Computed values

crystal, symmetry, system, functional, "defect formation energy for a midgap Fermi level, minimized over the allowed atomic chemical potentials [eV]"
CuCdPS4, I-4, copper vacancy (V_Cu), "the study of a defect (r2SCAN, against HSE06's band edges)", -0.43